* HfMoN$_2$ [Pnma], (100) facet, 13.6 Å thick film: vdW-DF2 average DOS within approximately ±0.2 eV of the Fermi level 0.344 states/eV per atom
* ScZn$_4$Zr$_5$ [P4/mmm]: DFT (PBEsol) average DOS within approximately ±0.2 eV of the Fermi level 0.758 states/eV per atom, G$_{Hill}$ 37.80 GPa, modulus of elasticity (Hill average) 101.0 GPa, C11 135.8 GPa, C12 80.26 GPa, C13 93.36 GPa
* Ru$_3$W [I4/mmm], (100) facet, 7.6 Å thick film: optB88-vdW average DOS within approximately ±0.2 eV of the Fermi level 1.214 states/eV per atom
* Ag$_3$Al$_3$Cu$_2$ [P3m1], (11$\bar{2}$0) facet, 7.1 Å thick film: DFT (PBEsol) average DOS within approximately ±0.2 eV of the Fermi level 0.322 states/eV per atom